According to GGA-PBEsol, ScV₂N₂ in Immm has an average DOS within approximately ±0.2 eV of the Fermi level of 0.508 states/eV per atom, a polycrystalline shear modulus in the Voigt-Reuss-Hill approximation of 130.6 GPa, an aggregate Young's modulus Y (VRH) of 323.4 GPa, a direction-averaged Drude plasma frequency of 4.085 eV, an orientationally averaged ρλ figure of merit of 12.09 10⁻¹⁶ Ω m² and a ν_H of 0.238.
According to PBEsol+SOC, CaMg₆In₂ in P4/mmm has an average DOS within approximately ±0.2 eV of the Fermi level of 0.447 states/eV per atom.
According to r2SCAN+rVV10, YTaGa in P4/nmm has an average DOS within approximately ±0.2 eV of the Fermi level of 0.492 states/eV per atom.
According to WC, CoNiCuAl3 in P3m1 has an average DOS within approximately ±0.2 eV of the Fermi level of 0.417 states/eV per atom.
According to HSE, MgZr₃N in Pmmm ([100] axis strained by -3.6%, remaining dimensions unchanged) has an average DOS within approximately ±0.2 eV of the Fermi level of 0.422 states/eV per atom, a strain energy per atom of 18.76 meV/atom and a uniaxial stress σ (positive in tension) of -9.033 GPa.
According to WC, GaBNSb in P3m1 has an average DOS within approximately ±0.2 eV of the Fermi level of 0.135 states/eV per atom.
At the HSE level, Zr₆ZnSn in Pm3̄ shows an average DOS within approximately ±0.2 eV of the Fermi level of 0.772 states/eV per atom.
At the DFT-LDA level, FeCo₄Mn in P6/mmm (uniaxially strained by +1.2% along [0001]) (remark: doubtful) shows an average DOS within approximately ±0.2 eV of the Fermi level of 1.202 states/eV per atom, a spin polarisation near the Fermi level of -26.62 % and a largest local spin magnetic moment μ_spin of 2.476 μ_B.
According to r2SCAN+SOC, Ta₃InC in Cmcm has an average DOS within approximately ±0.2 eV of the Fermi level of 0.326 states/eV per atom.
At the r2SCAN+SOC level, cubic perovskite strontium ferrate(IV) ([001] axis strained by +4.5%, remaining dimensions unchanged) shows an average DOS within approximately ±0.2 eV of the Fermi level of 0.150 states/eV per atom, a largest local spin magnetic moment μ_spin of 3.424 μ_B and a largest absolute orbital contribution to an atom's magnetic moment of 0.010 μ_B. As measured, unstrained SrFeO3 (cubic perovskite, Pm-3m) has an ordered moment of 2.7 μB (for Fe, spiral order, near-stoichiometric oxygen).
At the GGA-PBEsol level, SrCu₅ in F4̄3m shows an average DOS within approximately ±0.2 eV of the Fermi level of 0.570 states/eV per atom, a polycrystalline shear modulus in the Voigt-Reuss-Hill approximation of 18.24 GPa, an aggregate Young's modulus Y (VRH) of 51.39 GPa, an elastic constant C11 of 124.1 GPa, an elastic constant C12 of 78.86 GPa and an elastic constant C44 of 15.79 GPa.
At the GGA-PBEsol level, GeSiC in Imm2 (uniaxially strained by +3% along [100]) shows an average DOS within approximately ±0.2 eV of the Fermi level of 0.061 states/eV per atom, a strain energy per atom of 6.898 meV/atom and a uniaxial stress σ (positive in tension) of 5.738 GPa.
According to rSCAN, ZrNi₂Si₂ in I4/mmm has an average DOS within approximately ±0.2 eV of the Fermi level of 0.543 states/eV per atom.
According to HSE, Nd2Ni2Ga in Immm has an average DOS within approximately ±0.2 eV of the Fermi level of 0.545 states/eV per atom, a spin polarisation near the Fermi level of 7.73 % and a largest local spin magnetic moment μ_spin of 3.073 μ_B.
At the r²SCAN level, CuTiSn in P63mc shows an average DOS within approximately ±0.2 eV of the Fermi level of 0.494 states/eV per atom.
At the WC level, La₂Cu in I4/mcm shows an average DOS within approximately ±0.2 eV of the Fermi level of 1.261 states/eV per atom.